{"formula": "reaction Rh(EtCp)(cod)* + H* → Rh(cod)* + EtCpH* on Rh(211)", "case": "EtCpH: 1-ethylcyclopentadiene, cod: 1,5-cyclooctadiene", "xc": "harmonic transition-state theory on rev-vdW-DF2", "remark": "this method missed its lab check on barriers; the saddle is only one stage's, and another may be higher; a lower path, on which other bonds change too, may exist; the barrier may be far too high, as the path may not begin at the reactant's lowest pose; DFT didn't follow the whole path", "common logarithm of the rate constant of the back reaction in s⁻¹ per site, at 300 °C and unit coverages": -7.8}
{"formula": "reaction Ni(CH3N(CH3)CH2C(CH3)O)(dmap)* → Ni(dmap)* + CH3N(CH3)CH2C(CH3)O* on Al-terminated Ni2Al3(10-11)", "case": "dmap: 1-dimethylamino-2-propoxide", "xc": "harmonic transition-state theory on optB88-vdW//rev-vdW-DF2", "remark": "the same calculation in rev-vdW-DF2 missed its lab check on barriers", "common logarithm of the rate constant of the back reaction in s⁻¹ per site, at 300 °C and unit coverages": -3.8}
{"formula": "the reaction CH3CH(CH3)OH* → CH3CH(CH3)O* + H* on Pt(111)", "xc": "harmonic transition-state theory on RPBE//rev-vdW-DF2", "common logarithm of the rate constant of the back reaction in s⁻¹ per site, at 300 °C and unit coverages": 11.6, "log₁₀ of the surface reaction probability per collision from the gas phase at 300 °C": -13.1}
{"formula": "*BH3 → *BH2 + *H on Ir(111) predosed with chlorine to 7.8 atoms nm⁻²", "case": "1.03 nm² cell", "xc": "harmonic transition-state theory on optB88-vdW//rev-vdW-DF2", "remark": "the same calculation in rev-vdW-DF2 missed its lab check on clean surfaces' barriers; the layer rearranges into a higher form than its reference, and a lower one may exist; an adsorbed state may be short-lived; the search may have missed a lower arrangement of the layer; the saddle is mainly another motion than the bond's breaking; further bonds break past the saddle", "common logarithm of the rate constant of the back reaction in s⁻¹ per site, at 300 °C and unit coverages": 13.1}
{"formula": "reaction CH3C(C)O* → CH3CC* + O* on Si-terminated MnP-type RhSi(011) (axes b < a < c) precovered with 15.2 Si per nm²", "case": "1.58 nm² cell", "xc": "harmonic transition-state theory on optB88-vdW//rev-vdW-DF2", "remark": "the same calculation in rev-vdW-DF2 missed its lab check on clean surfaces' barriers; the barrier may be too high, as the path starts above the reactants' lowest state; the surface itself rearranges", "common logarithm of the rate constant of the back reaction in s⁻¹ per site, at 300 °C and unit coverages": -3.3}
{"formula": "dissociation of SiBr3I* into SiBr2I* and Br* on the Si-terminated HfSi(210) surface (lattice parameters b < c < a)", "xc": "harmonic transition-state theory on rev-vdW-DF2", "remark": "this method missed its lab check on barriers; a lower path, on which other bonds change too, may exist; the barrier may be too low, as DFT didn't follow the whole path; it probably has a faster way to split", "common logarithm of the rate constant of the back reaction in s⁻¹ per site, at 300 °C and unit coverages": 1.7, "log₁₀ of the surface reaction probability per collision from the gas phase at 300 °C": 0.0}
{"formula": "formation of NiCl* and Cl* from NiCl2* on the Al/Ni-terminated NiAl(110) slab with C2H5 preadsorbed at a surface density of 5.3 nm⁻²", "case": "0.94 nm² cell", "xc": "harmonic transition-state theory on rev-vdW-DF2", "remark": "this method missed its lab check on clean surfaces' barriers; an adsorbed state may be short-lived; the layer rearranges into a lower form than its reference; the layer has a lower arrangement that the search missed; the saddle has no imaginary mode on a rigid slab; counts from the reactant's rearranged layer; the top may be too high, as its layer is in a higher form than the reactant's", "common logarithm of the rate constant of the back reaction in s⁻¹ per site, at 300 °C and unit coverages": 3.3}
{"formula": "formation of SiH2Cl* and H* from SiH3Cl* on the Co/Si-terminated CoSi(100) slab with PF3 preadsorbed at a surface density of 4.3 nm⁻²", "case": "1.17 nm² cell", "xc": "harmonic transition-state theory on r²SCAN+rVV10//rev-vdW-DF2", "remark": "the same calculation in rev-vdW-DF2 missed its lab check on clean surfaces' barriers; the slab's lower magnetic state isn't used", "common logarithm of the rate constant of the back reaction in s⁻¹ per site, at 300 °C and unit coverages": 11.8, "log10 γ (reaction probability per gas-phase collision with the surface, no blocking by the layer, 300 °C)": 0.0}
{"formula": "reaction Al(CH3CH(CH2)CH3)3* → Al(CH3CH(CH2)CH3)2* + CH3CH(CH2)CH3* on Al/Cu-terminated θ-CuAl2(101)", "xc": "harmonic transition-state theory on RPBE//rev-vdW-DF2", "common logarithm of the rate constant of the back reaction in s⁻¹ per site, at 300 °C and unit coverages": 2.9, "log₁₀ of the surface reaction probability per collision from the gas phase at 300 °C": -12.5}
{"formula": "the reaction CH3CH2OH* → CH3CH2O* + H* on Mo(110) precovered with 8.9 Cl per nm²", "case": "1.12 nm² cell", "xc": "harmonic transition-state theory on rev-vdW-DF2", "remark": "this method missed its lab check on clean surfaces' barriers; the layer rearranges into a higher form than its reference, and a lower one may exist", "common logarithm of the rate constant of the back reaction in s⁻¹ per site, at 300 °C and unit coverages": 2.5}
{"formula": "reaction Ti(cyclo[CCHCHCHCHCH])(C6H6)* → Ti(C6H6)* + cyclo[CCHCHCHCHCH]* on Si-terminated TiSi(210) (axes b < c < a)", "xc": "harmonic transition-state theory on optB88-vdW//rev-vdW-DF2", "remark": "the same calculation in rev-vdW-DF2 missed its lab check on barriers; the saddle has no imaginary mode on a rigid slab", "common logarithm of the rate constant of the back reaction in s⁻¹ per site, at 300 °C and unit coverages": 7.8}
{"formula": "reaction Ti(cyclo[CCHCHCHCH])Cl3* → TiCl3* + cyclo[CCHCHCHCH]* on Si/Ti-terminated C54-TiSi2(131) (axes a < b < c)", "xc": "harmonic transition-state theory on r²SCAN+rVV10//rev-vdW-DF2", "remark": "the same calculation in rev-vdW-DF2 missed its lab check on barriers; the saddle has no imaginary mode on a rigid slab; close to its periodic image, so may depend on the cell's size; the barrier may be too low, as DFT didn't follow the whole path; the saddle is mainly another motion than the bond's breaking", "common logarithm of the rate constant of the back reaction in s⁻¹ per site, at 300 °C and unit coverages": -11.2}
{"formula": "reaction Hf(MeCp)2(NH)* + H* → Hf(MeCp)(NH)* + MeCpH* on Hf/N-terminated HfN(100)", "case": "MeCpH: 1-methylcyclopentadiene", "xc": "harmonic transition-state theory on r²SCAN+rVV10//rev-vdW-DF2", "remark": "the same calculation in rev-vdW-DF2 missed its lab check on barriers; the barrier may be far too high, as the path may not begin at the reactant's lowest pose; only an estimate, as no saddle converged", "common logarithm of the rate constant of the back reaction in s⁻¹ per site, at 300 °C and unit coverages": 3.7}
{"formula": "reaction Ir(CH2CHCH2)(CH2CCH2)* → Ir(CH2CHCH2)* + CH2CCH2* on Si-terminated IrSi(011) (axes b < a < c) precovered with 15.3 Si per nm²", "case": "1.57 nm² cell", "xc": "harmonic transition-state theory on optB88-vdW//rev-vdW-DF2", "remark": "the same calculation in rev-vdW-DF2 missed its lab check on clean surfaces' barriers; the surface itself rearranges; an adsorbed state may be short-lived; the saddle has no imaginary mode on a rigid slab; the layer is metastable; the saddle is mainly another motion than the bond's breaking", "common logarithm of the rate constant of the back reaction in s⁻¹ per site, at 300 °C and unit coverages": -9.2}
{"formula": "SiH3Cl(ads) → SiH2Cl(ads) + H(ads) on NbSi2(10-12) (Si termination, Si precoverage 13.7 nm⁻²)", "case": "1.53 nm² cell", "xc": "harmonic transition-state theory on RPBE//rev-vdW-DF2", "remark": "the surface itself rearranges; the layer has a lower arrangement that the search missed", "common logarithm of the rate constant of the back reaction in s⁻¹ per site, at 300 °C and unit coverages": -1.3}
{"formula": "the reaction ZrCp2Cl2* + AlCl3* → ZrCp2Cl* + AlCl4* on Al-terminated D023-ZrAl3(110)", "xc": "harmonic transition-state theory on RPBE//rev-vdW-DF2", "remark": "only an estimate, as no saddle converged; further bonds break past the saddle", "common logarithm of the rate constant of the back reaction in s⁻¹ per site, at 300 °C and unit coverages": 8.6}